Computed values

We ran MACE-MPA-0 (machine-learned potential) on Nb₂VMo (P4/mmm, no. 123) and found that its formation energy is -0.04 eV/atom.